Computed values

- 6H-SiC, P63mc starting geometry (form 2): PBEsol E − E(P63mc, form 1) 0.20 meV/atom